DFT results

Compound  Space group  System  Functional  Remark  Substitutional energy [eV]
Cd4Zn4SSe7  Pm  Hg substituting for Cd (site 4 of 4), 1 in 8  DFT-HSE06  doubtful: it includes the strain energy of another functional's geometry  0.92
Ag2 Ga2 S3 Te1  C2  Sn_{Ga}, 1 out of 8  DFT-r2SCAN  -  1.71
HfTiSe2Te2  P3m1  I substituting for Te (site 2 of 4), 1 in 12  rVV10  -  -0.64
Rb$_{4}$Cl$_{3}$Br  I4/mmm  K-for-Rb substitution (next to 2 Br and 4 Cl), 1 in every 16 substituted  WC  -  0.06
As1 Cu3 Te4  I-42m  Bi_{As}, 1 out of 4  DFT-PBEsol  -  -0.10
scheelite-type lutetium vanadate  -  Sr_{Lu}, 1 out of 4  r²SCAN+D3(BJ)  -  4.34
Hf3N4  C2/m  Zr substituting for Hf (site 2 of 2), 1 in 12  N12  doubtful: it includes the strain energy of another functional's geometry  0.30
Ruddlesden-Popper distrontium titanate  -  P_{O} (next to 2 Ti), 1 out of 20  DFT-PBEsol  -  8.18
SnGe9Si2  P-4m2  Sb substituting for Sn, 1 in 4  DFT-PBEsol  doubtful  0.44
Pd1 Sr3  Cmcm  Ca_{Sr} (14-fold site), 1 out of 18  DFT-r2SCAN  -  -0.01
Pb3 S4 Sn1  Cmmm  In_{Pb} (site 2 of 2), 1 out of 12  DFT-PBEsol  -  0.44
Ge1 Sb2 Se1 Te3  Pm  P_{Se} (3-fold site), 1 out of 4  DFT-r2SCAN  doubtful: it includes the strain energy of another functional's geometry  1.25